Calculated properties

Within r²SCAN, kröhnkite-type Na2Cd(SeO4)2·2H2O is found to have a vibrational contribution to the free energy at 50 K of 118 meV per atom, a vibrational contribution to the free energy at 100 K of 116 meV per atom, a vibrational contribution to the free energy at 200 K of 105 meV per atom, a vibrational contribution to the free energy at 298 K of 88 meV per atom, a vibrational contribution to the free energy at 600 K of 4 meV per atom and a vibrational contribution to the free energy at 1000 K of -156 meV per atom.
Within r2SCAN+rVV10, triclinic Ag2BaGeS3Se in P1, #1 is found to have a vibrational contribution to the free energy at 50 K of 28 meV per atom, a vibrational contribution to the free energy at 100 K of 22 meV per atom, a vibrational contribution to the free energy at 200 K of -3 meV per atom, a vibrational contribution to the free energy at 298 K of -38 meV per atom, a vibrational contribution to the free energy at 600 K of -189 meV per atom and a vibrational contribution to the free energy at 1000 K of -449 meV per atom.
orthorhombic AlBa3P3 in Cmce, #64 was studied in r2SCAN+rVV10, where its vibrational contribution to the free energy at 50 K equals 30 meV per atom, its vibrational contribution to the free energy at 100 K equals 25 meV per atom, its vibrational contribution to the free energy at 200 K equals 3 meV per atom, its vibrational contribution to the free energy at 298 K equals -30 meV per atom, its vibrational contribution to the free energy at 600 K equals -174 meV per atom and its vibrational contribution to the free energy at 1000 K equals -423 meV per atom.
Within r²SCAN, K2Cu2ThS4 in C2/m is found to have a vibrational contribution to the free energy at 50 K of 29 meV per atom, a vibrational contribution to the free energy at 100 K of 24 meV per atom, a vibrational contribution to the free energy at 200 K of 3 meV per atom, a vibrational contribution to the free energy at 298 K of -28 meV per atom, a vibrational contribution to the free energy at 600 K of -169 meV per atom and a vibrational contribution to the free energy at 1000 K of -415 meV per atom.
Within r²SCAN, orthorhombic CoO2Rb3 in Pnma, #62 is found to have a vibrational contribution to the free energy at 50 K of 31 meV per atom, a vibrational contribution to the free energy at 100 K of 25 meV per atom, a vibrational contribution to the free energy at 200 K of -1 meV per atom, a vibrational contribution to the free energy at 298 K of -37 meV per atom, a vibrational contribution to the free energy at 600 K of -190 meV per atom and a vibrational contribution to the free energy at 1000 K of -452 meV per atom.
trigonal CaF6MgNi in P-31c, #163 was studied in r2SCAN+U, where its vibrational contribution to the free energy at 50 K equals 53 meV per atom, its vibrational contribution to the free energy at 100 K equals 52 meV per atom, its vibrational contribution to the free energy at 200 K equals 42 meV per atom, its vibrational contribution to the free energy at 298 K equals 23 meV per atom, its vibrational contribution to the free energy at 600 K equals -72 meV per atom and its vibrational contribution to the free energy at 1000 K equals -257 meV per atom.
MnAlSi in Pnma was studied in r²SCAN, where its vibrational contribution to the free energy at 50 K equals 59 meV per atom, its vibrational contribution to the free energy at 100 K equals 58 meV per atom, its vibrational contribution to the free energy at 200 K equals 52 meV per atom, its vibrational contribution to the free energy at 298 K equals 37 meV per atom, its vibrational contribution to the free energy at 600 K equals -46 meV per atom and its vibrational contribution to the free energy at 1000 K equals -214 meV per atom.
Within r²SCAN, orthorhombic AlF6PdRb in Pnma, #62 is found to have a vibrational contribution to the free energy at 50 K of 52 meV per atom, a vibrational contribution to the free energy at 100 K of 48 meV per atom, a vibrational contribution to the free energy at 200 K of 34 meV per atom, a vibrational contribution to the free energy at 298 K of 10 meV per atom, a vibrational contribution to the free energy at 600 K of -100 meV per atom and a vibrational contribution to the free energy at 1000 K of -304 meV per atom.
Within r²SCAN, triclinic bismuth magnesium titanate (Bi2MgTiO6) in P1, #1 is found to have a vibrational contribution to the free energy at 50 K of 61 meV per atom, a vibrational contribution to the free energy at 100 K of 58 meV per atom, a vibrational contribution to the free energy at 200 K of 46 meV per atom, a vibrational contribution to the free energy at 298 K of 26 meV per atom, a vibrational contribution to the free energy at 600 K of -72 meV per atom and a vibrational contribution to the free energy at 1000 K of -257 meV per atom.
monoclinic CoMg2O8Ta2 in C2/c, #15 was studied in r2SCAN+U, where its vibrational contribution to the free energy at 50 K equals 71 meV per atom, its vibrational contribution to the free energy at 100 K equals 69 meV per atom, its vibrational contribution to the free energy at 200 K equals 62 meV per atom, its vibrational contribution to the free energy at 298 K equals 47 meV per atom, its vibrational contribution to the free energy at 600 K equals -34 meV per atom and its vibrational contribution to the free energy at 1000 K equals -196 meV per atom.
Within r2SCAN+U, orthorhombic Br4FeLi2 in Cmmm, #65 is found to have a vibrational contribution to the free energy at 50 K of 25 meV per atom, a vibrational contribution to the free energy at 100 K of 19 meV per atom, a vibrational contribution to the free energy at 200 K of -4 meV per atom, a vibrational contribution to the free energy at 298 K of -39 meV per atom, a vibrational contribution to the free energy at 600 K of -190 meV per atom and a vibrational contribution to the free energy at 1000 K of -450 meV per atom.
Within r2SCAN+rVV10, monoclinic GeKNdS4 in P21, #4 is found to have a vibrational contribution to the free energy at 50 K of 35 meV per atom, a vibrational contribution to the free energy at 100 K of 31 meV per atom, a vibrational contribution to the free energy at 200 K of 12 meV per atom, a vibrational contribution to the free energy at 298 K of -17 meV per atom, a vibrational contribution to the free energy at 600 K of -149 meV per atom and a vibrational contribution to the free energy at 1000 K of -382 meV per atom.
orthorhombic Al9Ca2Pt3 in Cmcm, #63 was studied in r²SCAN, where its vibrational contribution to the free energy at 50 K equals 43 meV per atom, its vibrational contribution to the free energy at 100 K equals 41 meV per atom, its vibrational contribution to the free energy at 200 K equals 28 meV per atom, its vibrational contribution to the free energy at 298 K equals 5 meV per atom, its vibrational contribution to the free energy at 600 K equals -105 meV per atom and its vibrational contribution to the free energy at 1000 K equals -310 meV per atom.
orthorhombic Ca3GaN3 in Cmcm, #63 was studied in r²SCAN, where its vibrational contribution to the free energy at 50 K equals 56 meV per atom, its vibrational contribution to the free energy at 100 K equals 54 meV per atom, its vibrational contribution to the free energy at 200 K equals 44 meV per atom, its vibrational contribution to the free energy at 298 K equals 26 meV per atom, its vibrational contribution to the free energy at 600 K equals -69 meV per atom and its vibrational contribution to the free energy at 1000 K equals -251 meV per atom.
Within r2SCAN+U, trigonal LiMo3O8Y in P3m1, #156 is found to have a vibrational contribution to the free energy at 50 K of 69 meV per atom, a vibrational contribution to the free energy at 100 K of 68 meV per atom, a vibrational contribution to the free energy at 200 K of 60 meV per atom, a vibrational contribution to the free energy at 298 K of 45 meV per atom, a vibrational contribution to the free energy at 600 K of -37 meV per atom and a vibrational contribution to the free energy at 1000 K of -201 meV per atom.
Within r²SCAN, cubic Co5NiS8 in F-43m, #216 is found to have a vibrational contribution to the free energy at 50 K of 49 meV per atom, a vibrational contribution to the free energy at 100 K of 48 meV per atom, a vibrational contribution to the free energy at 200 K of 38 meV per atom, a vibrational contribution to the free energy at 298 K of 19 meV per atom, a vibrational contribution to the free energy at 600 K of -79 meV per atom and a vibrational contribution to the free energy at 1000 K of -267 meV per atom.
trigonal FeGaO6Te in P-31c, #163 was studied in r2SCAN+U, where its vibrational contribution to the free energy at 50 K equals 74 meV per atom, its vibrational contribution to the free energy at 100 K equals 73 meV per atom, its vibrational contribution to the free energy at 200 K equals 67 meV per atom, its vibrational contribution to the free energy at 298 K equals 54 meV per atom, its vibrational contribution to the free energy at 600 K equals -21 meV per atom and its vibrational contribution to the free energy at 1000 K equals -175 meV per atom.
Within r²SCAN, La3NbO7 in Pnma is found to have a vibrational contribution to the free energy at 50 K of 55 meV per atom, a vibrational contribution to the free energy at 100 K of 52 meV per atom, a vibrational contribution to the free energy at 200 K of 40 meV per atom, a vibrational contribution to the free energy at 298 K of 20 meV per atom, a vibrational contribution to the free energy at 600 K of -82 meV per atom and a vibrational contribution to the free energy at 1000 K of -273 meV per atom.
Within r²SCAN, tetragonal zinc carbodiimide (ZnCN2) in I-42d, #122 is found to have a vibrational contribution to the free energy at 50 K of 105 meV per atom, a vibrational contribution to the free energy at 100 K of 103 meV per atom, a vibrational contribution to the free energy at 200 K of 94 meV per atom, a vibrational contribution to the free energy at 298 K of 78 meV per atom, a vibrational contribution to the free energy at 600 K of -2 meV per atom and a vibrational contribution to the free energy at 1000 K of -158 meV per atom.
Within r²SCAN, tetragonal GeInNbO6 in P42nm, #102 is found to have a vibrational contribution to the free energy at 50 K of 72 meV per atom, a vibrational contribution to the free energy at 100 K of 71 meV per atom, a vibrational contribution to the free energy at 200 K of 63 meV per atom, a vibrational contribution to the free energy at 298 K of 49 meV per atom, a vibrational contribution to the free energy at 600 K of -30 meV per atom and a vibrational contribution to the free energy at 1000 K of -189 meV per atom.
AgWSbO6 in P-31c was studied in r²SCAN, where its vibrational contribution to the free energy at 50 K equals 66 meV per atom, its vibrational contribution to the free energy at 100 K equals 63 meV per atom, its vibrational contribution to the free energy at 200 K equals 50 meV per atom, its vibrational contribution to the free energy at 298 K equals 30 meV per atom, its vibrational contribution to the free energy at 600 K equals -68 meV per atom and its vibrational contribution to the free energy at 1000 K equals -252 meV per atom.
Within r2SCAN+rVV10, BaCa2Se3 in P-3m1 is found to have a vibrational contribution to the free energy at 50 K of 24 meV per atom, a vibrational contribution to the free energy at 100 K of 19 meV per atom, a vibrational contribution to the free energy at 200 K of -4 meV per atom, a vibrational contribution to the free energy at 298 K of -38 meV per atom, a vibrational contribution to the free energy at 600 K of -187 meV per atom and a vibrational contribution to the free energy at 1000 K of -444 meV per atom.
cubic antiperovskite NSbSr3 was studied in r2SCAN+rVV10, where its vibrational contribution to the free energy at 50 K equals 27 meV per atom, its vibrational contribution to the free energy at 100 K equals 21 meV per atom, its vibrational contribution to the free energy at 200 K equals -3 meV per atom, its vibrational contribution to the free energy at 298 K equals -38 meV per atom, its vibrational contribution to the free energy at 600 K equals -188 meV per atom and its vibrational contribution to the free energy at 1000 K equals -446 meV per atom.
Within r2SCAN+U, tetragonal F7K2Mn2Rb in I4/mmm, #139 is found to have a vibrational contribution to the free energy at 50 K of 35 meV per atom, a vibrational contribution to the free energy at 100 K of 31 meV per atom, a vibrational contribution to the free energy at 200 K of 13 meV per atom, a vibrational contribution to the free energy at 298 K of -16 meV per atom, a vibrational contribution to the free energy at 600 K of -147 meV per atom and a vibrational contribution to the free energy at 1000 K of -378 meV per atom.
Nb2InC MAX phase in P63/mmc was studied in r²SCAN, where its vibrational contribution to the free energy at 50 K equals 51 meV per atom, its vibrational contribution to the free energy at 100 K equals 48 meV per atom, its vibrational contribution to the free energy at 200 K equals 35 meV per atom, its vibrational contribution to the free energy at 298 K equals 12 meV per atom, its vibrational contribution to the free energy at 600 K equals -96 meV per atom and its vibrational contribution to the free energy at 1000 K equals -296 meV per atom.
triclinic Ba6F34Mg11 in P-1, #2 was studied in r²SCAN, where its vibrational contribution to the free energy at 50 K equals 51 meV per atom, its vibrational contribution to the free energy at 100 K equals 49 meV per atom, its vibrational contribution to the free energy at 200 K equals 38 meV per atom, its vibrational contribution to the free energy at 298 K equals 17 meV per atom, its vibrational contribution to the free energy at 600 K equals -84 meV per atom and its vibrational contribution to the free energy at 1000 K equals -276 meV per atom.
triclinic MnNb4O12 in P1, #1 was studied in r2SCAN+U, where its vibrational contribution to the free energy at 50 K equals 72 meV per atom, its vibrational contribution to the free energy at 100 K equals 71 meV per atom, its vibrational contribution to the free energy at 200 K equals 63 meV per atom, its vibrational contribution to the free energy at 298 K equals 48 meV per atom, its vibrational contribution to the free energy at 600 K equals -33 meV per atom and its vibrational contribution to the free energy at 1000 K equals -194 meV per atom.
Within r2SCAN+rVV10, cubic potassium thioarsenite (K3AsS3) in P213, #198 is found to have a vibrational contribution to the free energy at 50 K of 28 meV per atom, a vibrational contribution to the free energy at 100 K of 23 meV per atom, a vibrational contribution to the free energy at 200 K of 0.0 meV per atom, a vibrational contribution to the free energy at 298 K of -33 meV per atom, a vibrational contribution to the free energy at 600 K of -179 meV per atom and a vibrational contribution to the free energy at 1000 K of -432 meV per atom.
monoclinic Br4NbORb in C2, #5 was studied in r2SCAN+rVV10, where its vibrational contribution to the free energy at 50 K equals 29 meV per atom, its vibrational contribution to the free energy at 100 K equals 23 meV per atom, its vibrational contribution to the free energy at 200 K equals -3 meV per atom, its vibrational contribution to the free energy at 298 K equals -40 meV per atom, its vibrational contribution to the free energy at 600 K equals -195 meV per atom and its vibrational contribution to the free energy at 1000 K equals -459 meV per atom.
hexagonal scandium(III) phosphate (ScPO4) in P63mc, #186 was studied in r²SCAN, where its vibrational contribution to the free energy at 50 K equals 88 meV per atom, its vibrational contribution to the free energy at 100 K equals 85 meV per atom, its vibrational contribution to the free energy at 200 K equals 73 meV per atom, its vibrational contribution to the free energy at 298 K equals 55 meV per atom, its vibrational contribution to the free energy at 600 K equals -33 meV per atom and its vibrational contribution to the free energy at 1000 K equals -201 meV per atom.
hexagonal As2CoZr6 in P-62m, #189 was studied in r²SCAN, where its vibrational contribution to the free energy at 50 K equals 30 meV per atom, its vibrational contribution to the free energy at 100 K equals 26 meV per atom, its vibrational contribution to the free energy at 200 K equals 8 meV per atom, its vibrational contribution to the free energy at 298 K equals -21 meV per atom, its vibrational contribution to the free energy at 600 K equals -153 meV per atom and its vibrational contribution to the free energy at 1000 K equals -389 meV per atom.
Within r2SCAN+U, CdZnCo2F8 in Cmmm is found to have a vibrational contribution to the free energy at 50 K of 46 meV per atom, a vibrational contribution to the free energy at 100 K of 44 meV per atom, a vibrational contribution to the free energy at 200 K of 31 meV per atom, a vibrational contribution to the free energy at 298 K of 8 meV per atom, a vibrational contribution to the free energy at 600 K of -101 meV per atom and a vibrational contribution to the free energy at 1000 K of -303 meV per atom.